Simulation summary

| Formula | System | Functional | Remark | Eth (thermochemical, 0 K) [eV] |
|---|---|---|---|---|
| gas-phase dissociative electron attachment e⁻ + GeMe3(NEtMe) → GeMe3⁻ + NEtMe | - | ωB97M-V//ωB97X-D3(BJ) | not checked against measurements | 1.97 |
| gas-phase dissociative ionization e⁻ + n-C5H12 → CH3CH2CH2CH2CH2 + H⁺ + 2 e⁻ | parent molecule: pentane | ωB97M-V//ωB97X-D3(BJ) | - | 17.75 |
| gas-phase dissociative electron attachment e⁻ + SnEtCl2 → SnEtCl + Cl⁻ | - | PBE0-D3(BJ)//ωB97X-D3(BJ) | not checked against measurements | -0.81 |
| gas-phase dissociative electron attachment e⁻ + SiMeF2 → SiMeF + F⁻ | - | PBE0-D3(BJ)//ωB97X-D3(BJ) | not checked against measurements | 1.99 |
| gas-phase dissociative ionization e⁻ + MoMeCl2 → MoCl2⁺ + CH3 + 2 e⁻ | - | CCSD(T)//ωB97X-D3(BJ) | not checked against measurements | 11.08 |
| gas-phase dissociative ionization e⁻ + AlMe(OtBu) → Al(OtBu) + CH3⁺ + 2 e⁻ | - | B2GP-PLYP-D3(BJ)//ωB97X-D3(BJ) | not checked against measurements | 11.11 |
| electron-induced loss of a singly charged oxygen cation from gas-phase CHF2O leaving neutral CHF2 and 2 free electrons | parent molecule: difluoromethoxy radical | r²SCAN-D4//ωB97X-D3(BJ) | not checked against measurements | 18.00 |
| gas-phase dissociative electron attachment e⁻ + AlCl(OiPr) → AlCl⁻ + OiPr | - | PBE0-D3(BJ)//ωB97X-D3(BJ) | not checked against measurements | 2.57 |
| gas-phase electron-impact dissociative ionization H2NCH2CH2NH2 + e⁻ → NH2CH2CH2⁺ (rearranged) + NH2 + 2e⁻ | parent molecule: ethylenediamine | PBE0-D3(BJ)//ωB97X-D3(BJ) | - | 8.83 |
| gas-phase dissociative ionization e⁻ + SH(NMe2) → S(NMe2) + H⁺ + 2 e⁻ | - | r²SCAN-D4//ωB97X-D3(BJ) | not checked against measurements | 16.37 |
| electron-impact cracking of SiOFBr gas to SiOBr⁺ + F + 2e⁻ | - | PBE0-D3(BJ)//ωB97X-D3(BJ) | not checked against measurements | 15.02 |
| gas-phase ion-pair formation e⁻ + TaCl5(SMe2) → TaCl4(SMe2)⁺ + Cl⁻ + e⁻ | - | B2GP-PLYP-D3(BJ)//ωB97X-D3(BJ) | not checked against measurements | 6.72 |
| the gas-phase dissociative electron attachment e⁻ + WO2(NMe2)2 → WO(NMe2)2⁻ + O | - | PBE0-D3(BJ)//ωB97X-D3(BJ) | not checked against measurements | 6.84 |
| electron-impact cracking of YI2(OH) gas to YI(OH)⁺ + I + 2e⁻ | - | ωB97M-V//ωB97X-D3(BJ) | not checked against measurements | 9.93 |
| gas-phase ion-pair formation e⁻ + InMe2Ph → InMePh⁺ + CH3⁻ + e⁻ | - | B2GP-PLYP-D3(BJ)//ωB97X-D3(BJ) | not checked against measurements | 8.44 |
| electron-impact cracking of HfI2 gas to HfI⁺ + I + 2e⁻ | - | CCSD(T)//ωB97X-D3(BJ) | not checked against measurements; includes a large, rough spin-orbit shift | 10.57 |